DFT results

According to r2SCAN, a Fe_C center in cubic diamond (C) (charge +1, 1 unpaired electron) has a displacement of Fe from the lattice site of 0.00 Å.